Computed values

wolframite-type ScTaO<sub>4</sub>, -4.5% biaxial strain in the (001) plane, other dimensions held
functional: BLYP
total energy per atom referenced to zero strain: 64.82 meV/atom
direction-averaged in-plane stress σ<sub>ip</sub> (positive for tension): -20.61 GPa